Simulation summary

At the r²SCAN level, boron phosphide (BP) [F-43m] (under uniaxial tension along [111], all other stress components relaxed) shows a shortest interatomic distance d(B–P) at the highest stress for pairs that were neighbours before straining of 1.98 Å and a d_max(B–P) at peak stress over pairs that are neighbors at zero strain of 2.29 Å.